Calculated properties

formula & case & theory & remark & share of the named motion in the band [%] \\
\hline
α-cristobalite SiO2(101) with a single-silanol density of 4.9 nm⁻² & band of the skeletal bend at C bonded to Mo and O (mixed with the skeletal bend at Mo bonded to five C and O; the highest in wavenumber of 4 such; one mode per cell) at the reacting site after the step Mo(CO)6 → Mo(CO)5* + CO, 1.6 nm² cell & r²SCAN+rVV10 & the product may have lower forms & 45 \\
hydroxylated monoclinic HfO2(-111), with 2.3 terminal OH and 2.3 bridging OH per nm² & band of the Hf-O stretch of OH bonded to Hf (mixed with the motion of the slab's own bonds; one mode per cell) at the reacting site before the step O-H* + HfBr4 → O-HfBr3* + HBr, 1.3 nm² cell & r²SCAN+rVV10 & less sure, as it couples to atoms that were held & 53 \\
β-Si3N4(0001) with 6.0 NH2/nm² and 6.0 NH/nm² & band of the Si-N stretch of NH2 bonded to Hf and Si (4 modes per cell) at the reacting site before the step N-HfCl(NH2)2* + NH3 → N-Hf(NH2)3* + HCl (earlier: HfCl4 binds at N-H and loses Cl as HCl, then NH3 replaces the grafted group's Cl with NH2, releasing HCl (twice)), 1.5 nm² cell & r²SCAN+rVV10 & less sure, as it couples to atoms that were held & 46 \\
clean Ir(111) & band of the bend of CH bonded to two C and Pt (mixed with the bend of CH bonded to two C and Ir; C-C stretch of CH bonded to two C and Pt; the 2nd highest in wavenumber of 4 such; one mode per cell) at the reacting site after the step Pt(MeCp)Me3 → Pt(MeCp)Me2* + Me*, 1.0 nm² cell & r²SCAN+rVV10 & other bonds also changed, which the equation doesn't show; the product may have lower forms & 54 \\